DFT results

compound  case  theory  total intrinsic atomic orbital charge on the outer waters [e]
aqueous [Cu(NH3)3(OH)(H2O)]⁺  square pyramidal, doublet  ωB97M-V/SMD//B3LYP-D4 with 12 explicit outer waters  -0.03
[MoCl5(H2O)]⁻(aq)  octahedral, triplet  ωB97M-V/SMD//B3LYP-D4 with 12 explicit outer waters  0.04